crystal  space group  system  lab value  method  remark  calculated band gap [eV]
MgF2  -  (110)-oriented slab, about 10 Å thick, with Cl for the outermost F  -  DFT (LDA)  -  2.47
Cd2Zn2Hg2S5Te  P1  -  -  DFT-HSE06  -  1.65
(0 0 1) rock salt ThC surface  -  5.3 Å film  bulk ThC (Fm-3m): band gap = 0 eV (a metal, no gap)  DFT-PBEsol  -  0.00
ZrTiSi  #139  -  -  DFT-HSE06  -  0.00
TiPt5P  #123  -  -  DFT-HSE06  -  0.00
KHgSe  -  (001)-oriented slab, about 7 Å thick (on the ordered crystal's own axes), with Tl for the outermost K  -  optB88-vdW  -  0.66
Pb4Cd2O4Br3Cl  #1  -  -  DFT-HSE06  -  3.14
BaSrO2  #187  -  -  HSEsol  -  4.03
AuAg2  Immm  (100) surface, 8.5 Å film  -  DFT-HSE06  -  0.00
VIr2Te6  C2/m  -  -  DFT-HSE06  -  0.00
Ag2HgSiOTe3  #8  -  -  BEEF-vdW  -  0.36
Nb8Pt  -  (110)-oriented slab, about 14 Å thick  -  DFT-HSE06  -  0.00
(0001) Mg3YCu3 surface  #176  4.4 Å film  -  HISS  -  0.00
In5As4Sb  Imm2  -  -  HISS+SOC  -  0.27
(1 0 0) SrMg2InSn surface  #107  11.7 Å film  -  HISS  -  0.00
Ga2I3  P21/c  (110) surface, 10.2 Å film  -  DFT-PBEsol  doubtful: a missing or small moment may come from starting with too little spin, or none  0.00
PtSSe  #6  -  -  rVV10  -  0.00
(1 0 0) Cu2AlBS4 surface  #82  5.1 Å film  -  MS1  doubtful: the cells may differ in a second way, such as a distortion that only some of them made, so their differences needn't come from the stated change  1.83
Sc5Sb2P2Se  #12  -  -  DFT-PBEsol  -  0.00
Sc2AsTe  R-3m  -  -  DFT-HSE06  -  0.00
Fe7InC2  #225  -  -  LAK  -  0.00
Ag3Cu7  P4/mmm  (110) surface, 4.0 Å film  -  r2SCAN+rVV10  -  0.00
Ca3Sn5  #63  -  -  HISS  -  0.00
(0001) MnFe3 surface  #194  7.8 Å film  -  PBEsol+DMFT  -  0.00